DFT results

r2SCAN+rVV10 gives amorphous B32Ge23Zr23Si22 oxide (remark: a learned potential made the glass; this method failed its lab check; its conductivities tend to be low) a Allen-Feldman thermal conductivity (600 K) of 0.697 W/(m K).

r2SCAN+rVV10 predicts that amorphous Ti48La32Nb20 oxide (remark: a learned potential made the glass; this method failed its lab check; its conductivities tend to be low) has a Allen-Feldman thermal conductivity (100 K) of 0.412 W/(m K), a Allen-Feldman thermal conductivity (150 K) of 0.573 W/(m K), a Allen-Feldman thermal conductivity (200 K) of 0.691 W/(m K), a Allen-Feldman thermal conductivity (250 K) of 0.775 W/(m K), a Allen-Feldman thermal conductivity (400 K) of 0.914 W/(m K) and a Allen-Feldman thermal conductivity (500 K) of 0.958 W/(m K).

r2SCAN+rVV10 gives silicon phosphorus aluminum oxide glass (P/(Si+P+Al) = 0.15, Al/(Si+P+Al) = 0.14) (remark: a learned potential made the glass; the cells have voids; this method failed its lab check; its conductivities tend to be low) a Allen-Feldman thermal conductivity (600 K) of 1.11 W/(m K).

r2SCAN+rVV10 predicts that Sb-S-Ge-Ga glass (30 at.% S, 25 at.% Ge and 13 at.% Ga, balance Sb) (remark: a learned potential made the glass; this method failed its lab check; its conductivities tend to be low) has a Allen-Feldman thermal conductivity (600 K) of 0.193 W/(m K).

r2SCAN+rVV10 gives amorphous Hf52Sc48 oxynitride with 50% N (remark: a learned potential made the glass; this method failed its lab check; its conductivities tend to be low) a Allen-Feldman thermal conductivity (600 K) of 1.00 W/(m K).

r2SCAN+rVV10 predicts that germanium niobium titanium oxide glass (Nb/(Ge+Nb+Ti) = 0.29, Ti/(Ge+Nb+Ti) = 0.08) (remark: a learned potential made the glass; the cells have voids; this method failed its lab check; its conductivities tend to be low) has a Allen-Feldman thermal conductivity (600 K) of 0.719 W/(m K).

r2SCAN+rVV10 gives SiC5.667 glass (2.808 g/cc) (remark: a learned potential made the glass; this method failed its lab check; its conductivities tend to be low) a Allen-Feldman thermal conductivity (600 K) of 2.02 W/(m K).

r2SCAN+rVV10 gives amorphous As32In5Se63 (remark: a learned potential made the glass; this method failed its lab check; its conductivities tend to be low) a Allen-Feldman thermal conductivity (100 K) of 0.137 W/(m K), a Allen-Feldman thermal conductivity (150 K) of 0.145 W/(m K), a Allen-Feldman thermal conductivity (200 K) of 0.149 W/(m K), a Allen-Feldman thermal conductivity (250 K) of 0.151 W/(m K), a Allen-Feldman thermal conductivity (400 K) of 0.153 W/(m K) and a Allen-Feldman thermal conductivity (500 K) of 0.153 W/(m K).

r2SCAN+rVV10 gives aluminum zirconium titanium oxide glass (Al0.76Zr0.19Ti0.05O1.62) (remark: a learned potential made the glass; this method failed its lab check; its conductivities tend to be low) a Allen-Feldman thermal conductivity (100 K) of 0.507 W/(m K), a Allen-Feldman thermal conductivity (150 K) of 0.790 W/(m K), a Allen-Feldman thermal conductivity (200 K) of 1.01 W/(m K), a Allen-Feldman thermal conductivity (250 K) of 1.17 W/(m K), a Allen-Feldman thermal conductivity (400 K) of 1.45 W/(m K) and a Allen-Feldman thermal conductivity (500 K) of 1.54 W/(m K).

r2SCAN+rVV10 gives HfSrYON glass (20.7 at.% Hf, 15.5 at.% Sr, 3.6 at.% Y, 56 at.% O and 4.2 at.% N) (remark: a learned potential made the glass; this method failed its lab check; its conductivities tend to be low) a Allen-Feldman thermal conductivity (600 K) of 0.778 W/(m K).

r2SCAN+rVV10 predicts that Sn-Si-O glass (cation ratio Sn:Si = 71:29) (remark: a learned potential made the glass; this method failed its lab check; its conductivities tend to be low) has a Allen-Feldman thermal conductivity (600 K) of 0.726 W/(m K).

r2SCAN+rVV10 predicts that Ge-Ti-O glass (cation ratio Ge:Ti = 68:32) (remark: a learned potential made the glass; this method failed its lab check; its conductivities tend to be low) has a Allen-Feldman thermal conductivity (100 K) of 0.416 W/(m K), a Allen-Feldman thermal conductivity (150 K) of 0.542 W/(m K), a Allen-Feldman thermal conductivity (200 K) of 0.623 W/(m K), a Allen-Feldman thermal conductivity (250 K) of 0.680 W/(m K), a Allen-Feldman thermal conductivity (400 K) of 0.779 W/(m K) and a Allen-Feldman thermal conductivity (500 K) of 0.813 W/(m K).

r2SCAN+rVV10 gives hafnium lanthanum silicon oxide glass (La/(Hf+La+Si) = 0.35, Si/(Hf+La+Si) = 0.09) (remark: a learned potential made the glass; this method failed its lab check; its conductivities tend to be low) a Allen-Feldman thermal conductivity (600 K) of 0.854 W/(m K).

r2SCAN+rVV10 predicts that tin gallium aluminum oxide glass (Ga/(Sn+Ga+Al) = 0.29, Al/(Sn+Ga+Al) = 0.16) (remark: a learned potential made the glass; this method failed its lab check; its conductivities tend to be low) has a Allen-Feldman thermal conductivity (100 K) of 0.422 W/(m K), a Allen-Feldman thermal conductivity (150 K) of 0.579 W/(m K), a Allen-Feldman thermal conductivity (200 K) of 0.692 W/(m K), a Allen-Feldman thermal conductivity (250 K) of 0.772 W/(m K), a Allen-Feldman thermal conductivity (400 K) of 0.902 W/(m K) and a Allen-Feldman thermal conductivity (500 K) of 0.942 W/(m K).

r2SCAN+rVV10 predicts that indium gallium germanium oxide glass (Ga/(In+Ga+Ge) = 0.3, Ge/(In+Ga+Ge) = 0.11) (remark: a learned potential made the glass; this method failed its lab check; its conductivities tend to be low) has a Allen-Feldman thermal conductivity (600 K) of 0.868 W/(m K).

r2SCAN+rVV10 gives AlMgON glass (34.2 at.% Al, 8.5 at.% Mg, 52.1 at.% O and 5.2 at.% N) (remark: a learned potential made the glass; this method failed its lab check; its conductivities tend to be low) a Allen-Feldman thermal conductivity (100 K) of 0.589 W/(m K), a Allen-Feldman thermal conductivity (150 K) of 0.926 W/(m K), a Allen-Feldman thermal conductivity (200 K) of 1.18 W/(m K), a Allen-Feldman thermal conductivity (250 K) of 1.36 W/(m K), a Allen-Feldman thermal conductivity (400 K) of 1.66 W/(m K) and a Allen-Feldman thermal conductivity (500 K) of 1.75 W/(m K).